ωB97M-V//ωB97X-D3(BJ) run on gaseous TiH3, name: titanium trihydride (remark: not checked against measurements) finished: vertical ionization energy = 8.82 eV, adiabatic ionisation energy to the rearranged cation = 7.07 eV, EA_v = 0.87 eV, adiabatic electron affinity (AEA) = 1.21 eV, vertical detachment energy of the anion = 1.50 eV
r2SCAN+rVV10 run on clean tungsten (110) surface, reaction C3H9Si* + H2O → C3H10Si + OH* at a full inhibitor layer of chlorotrimethylsilane (bound by SiMe3Cl → SiC3H9* + Cl*; 2.0 per nm²), 1.48 nm² cell (remark: this method missed its lab check on layers' densities and losses; the products lie above the transition state) finished: energy of the transition state with respect to the separated reactants = -0.22 eV